Computed values

Q: What does PBEsol give for fluorine substituting for oxygen in Hf$_3$O (space group P6$_3$22) (site fraction 1/6)?
A: The substitutional energy is 2.29 eV.

Task: estimate the HSE06 result for the (110) facet of pyrite-type PtO$_2$ (10.4 Å thick layer).
Answer: calculated smallest valence-to-conduction band gap at the same k-point 1.189 eV

Q: What does PBEsol give for a (10-10) film of Cs2LaAgI6 (about 7 Å thick, with Br for the outermost I)?
A: The E$_{vac}$ − E$_{CBM}$ is 2.28 eV.

Task: estimate the PBEsol result for the (110) facet of B2 ZnSc (space group Pm-3m) (11.7 Å thick layer).
Answer: workfunction 3.91 eV

Task: estimate the r2SCAN result for InO (space group I4/mmm).
Answer: calculated largest energy gap near the Fermi level 1.072 eV and calculated energy of the lowest unoccupied state relative to the highest occupied state 1.072 eV

Task: estimate the r2SCAN result for hafnium substituting for tantalum (8-fold site) in W$_4$NbTa$_2$ (space group Cm) (site fraction 1/8).
Answer: lattice constant a 4.592 Å, lattice parameter b 3.205 Å, lattice constant c 16.11 Å, avg. dopant–NN distance (8 neighbors) 2.812 Å and relative change in volume per atom 0.535 %

Q: What does r2SCAN give for Cd$_3$PbSe$_4$ (space group Cm)?
A: The formation enthalpy is -0.66 eV atom⁻¹.

Task: estimate the PBEsol result for BiNa$_6$K$_6$Sb$_3$ (space group Cm) (remark: doubtful: the gap is so narrow that the bands may be inverted).
Answer: harmonic mean of the directional hole effective masses 0.309 mₑ

Measurements on Si0.4Ge0.6 (alloy, amorphous) find an optical gap of 1.53 eV (film, hydrogenated (about 10 at.% H), E04 gap (absorption 10^4 cm-1), photothermal deflection spectroscopy).
Q: What does HSE06 give for a neutral Ge interstitial in Ge3Si2 (space group C2/c) (50-atom cell)?
A: The calculated largest energy gap near the Fermi level is 0.806 eV and the calculated energy of the lowest unoccupied state relative to the highest occupied state is 0.000 eV.

Task: estimate the r2SCAN result for a neutral aluminum vacancy in Al$_2$AgLiSe$_4$ (space group I-42m) (supercell of 40 atoms).
Answer: M$_{tot}$ per cell 3 μ_B and maximum site-projected spin moment 0.240 μ_B

Q: What does SevenNet-0 (machine-learned potential) give for a neutral cobalt vacancy in CoFe$_2$ (space group I4/mmm) (27-atom cell, Co-rich growth conditions) (remark: doubtful: it relaxed to a cell whose proportions differ from the given one's by over 8%)?
A: The E$_{form}$ is 1.77 eV.

Q: What does r2SCAN give for CuYMg$_{11}$ (space group C2/m)?
A: The lattice constant a is 5.728 Å, the lattice parameter b is 14.18 Å and the lattice constant c is 7.600 Å.